{"compound": "Al3Zr2", "space_group": "P4/m", "method": "rSCAN", "DOS within ~0.2 eV of EF [states/eV per atom]": 0.485}
{"compound": "Zr3CN2", "space_group": "P-3m1", "method": "DFT-HSE06", "DOS within ~0.2 eV of EF [states/eV per atom]": 0.255}
{"compound": "L12 PbPt3", "method": "LAK", "DOS within ~0.2 eV of EF [states/eV per atom]": 0.288, "mean magnitude of the group velocity on the Fermi surface [10⁵ m/s]": 2.820}
{"compound": "Cd2Au3", "space_group": "I4/mmm", "method": "DFT-r2SCAN", "DOS within ~0.2 eV of EF [states/eV per atom]": 0.254}
{"compound": "TlZr2", "space_group": "I4/mmm", "method": "DFT (LDA)", "DOS within ~0.2 eV of EF [states/eV per atom]": 0.937, "mean magnitude of the group velocity on the Fermi surface [10⁵ m/s]": 3.271}
{"compound": "MoWZrN2", "space_group": "Cc", "method": "DFT-PBEsol", "DOS within ~0.2 eV of EF [states/eV per atom]": 0.439, "polycrystalline shear modulus in the Voigt-Reuss-Hill approximation [GPa]": 133.5, "Young's modulus (Voigt–Reuss–Hill average) [GPa]": 349.0, "Voigt-Reuss-Hill Poisson ratio ν_VRH": 0.307, "polycrystalline longitudinal sound velocity [km s⁻¹]": 6.590, "transverse elastic wave velocity in the polycrystal [km s⁻¹]": 3.477}
{"compound": "CrAg3S4", "space_group": "P-43m", "system": "on the lattice of CrAg3Se4", "method": "PBEsol+SOC", "DOS within ~0.2 eV of EF [states/eV per atom]": 0.576, "largest on-site spin moment [μ_B]": 1.408, "maximum on-site orbital magnetic moment (absolute value) [μ_B]": 0.025}
{"compound": "Al3Ru2", "space_group": "I4/mmm", "system": "biaxial ε∥ = -3%, (110) plane", "method": "OFR2", "DOS within ~0.2 eV of EF [states/eV per atom]": 0.247, "strain energy per atom [meV per atom]": 34.83, "mean biaxial stress (tension positive) [GPa]": -14.39}
{"compound": "MnSeF", "space_group": "P3m1", "system": "[11-20]–[1-100] shear strain: +0.75%", "method": "MS-PBEl", "DOS within ~0.2 eV of EF [states/eV per atom]": 0.322, "mean magnitude of the group velocity on the Fermi surface [10⁵ m/s]": 3.198, "electron spin polarization in an energy window around EF [%]": 100, "largest on-site spin moment [μ_B]": 4.112}
{"compound": "HfSe", "space_group": "P-6m2", "system": "on the lattice of TiSe", "method": "DFT-PBEsol", "DOS within ~0.2 eV of EF [states/eV per atom]": 0.083}
{"compound": "NiZnHf", "space_group": "I4mm", "method": "DFT-r2SCAN", "DOS within ~0.2 eV of EF [states/eV per atom]": 0.562, "mean magnitude of the group velocity on the Fermi surface [10⁵ m/s]": 2.435, "ħω_p (directional average) [eV]": 2.576, "free-carrier plasma energy in the ab plane [eV]": 2.669, "ωp ∥ c [eV]": 2.380, "⟨ρλ⟩ (orientational average) [10⁻¹⁶ Ω m²]": 20.98}
{"compound": "HfWPt4", "space_group": "Pmmm", "method": "WC", "DOS within ~0.2 eV of EF [states/eV per atom]": 0.510}
{"compound": "AuLiBa2As2", "space_group": "P-6m2", "system": "biaxial ε∥ = -1%, (10-10) plane", "method": "DFT-PBEsol", "DOS within ~0.2 eV of EF [states/eV per atom]": 0.022, "strain energy per atom [meV per atom]": 1.598, "mean biaxial stress (tension positive) [GPa]": -0.995}
{"compound": "Cu2Sr", "space_group": "P6/mmm", "system": "constrained to the SrZn2 lattice", "method": "DFT (LDA)", "DOS within ~0.2 eV of EF [states/eV per atom]": 0.365, "mean magnitude of the group velocity on the Fermi surface [10⁵ m/s]": 7.219}
{"compound": "Co4Fe3Ge", "space_group": "P4/mmm", "system": "pressurized to 8 GPa", "method": "DFT (LDA)", "DOS within ~0.2 eV of EF [states/eV per atom]": 0.970, "electron spin polarization in an energy window around EF [%]": -60.44, "largest on-site spin moment [μ_B]": 2.710}
{"compound": "IrB", "space_group": "Pnma", "method": "DFT-PBEsol", "DOS within ~0.2 eV of EF [states/eV per atom]": 0.118, "ΔE (vs. P4/nmm phase) [meV per atom]": -5.12}